Simulation summary

Task: estimate the r2SCAN result for Hf3Pd4P3 (space group Pnma).
Answer: colour CIELAB (L*) 76, colour CIELAB (a*) 0.00, colour CIELAB (b*) 0.00 and colour CIELAB (C*) 0.00

Q: What does r2SCAN give for Ba2Mg3Al (space group R-3m)?
A: The colour CIELAB (L*) is 81, the colour CIELAB (a*) is 0.00, the colour CIELAB (b*) is 7 and the colour CIELAB (C*) is 7.

Task: estimate the r2SCAN result for Ba2SrLaO4 (space group P2/m).
Answer: colour CIELAB (L*) 23, colour CIELAB (a*) 28, colour CIELAB (b*) -3 and colour CIELAB (C*) 28

Task: estimate the r2SCAN+rVV10 result for Mg2GeBi (space group R3m).
Answer: colour CIELAB (L*) 70, colour CIELAB (a*) 4, colour CIELAB (b*) -9 and colour CIELAB (C*) 10

Q: What does r2SCAN give for TiRuRhPt (space group Pmmm)?
A: The colour CIELAB (L*) is 85, the colour CIELAB (a*) is -1, the colour CIELAB (b*) is -1 and the colour CIELAB (C*) is 2.

Task: estimate the r2SCAN result for Cu15Al4Ge (space group P4/mmm).
Answer: colour CIELAB (L*) 81, colour CIELAB (a*) 15, colour CIELAB (b*) 10 and colour CIELAB (C*) 18

Q: What does r2SCAN give for BaAuGa (space group P-6m2)?
A: The colour CIELAB (L*) is 80, the colour CIELAB (a*) is -3, the colour CIELAB (b*) is 3 and the colour CIELAB (C*) is 4.

Q: What does r2SCAN give for LiPd3Al (space group Cmcm)?
A: The colour CIELAB (L*) is 80, the colour CIELAB (a*) is 4, the colour CIELAB (b*) is 6 and the colour CIELAB (C*) is 7.